compound, method, N(E) within ~0.2 eV of E_F [states/eV per atom], ħω_p (directional average) [eV], ab-plane unscreened plasma frequency [eV], unscreened plasma frequency along c [eV], "product of resistivity and electron mean free path, averaged over directions [10⁻¹⁶ Ω m²]", ρλ perpendicular to the c-axis [10⁻¹⁶ Ω m²]
hexagonal PbPt, PBE, 0.527, 6.395, 6.904, 5.228, 10.32, 9.186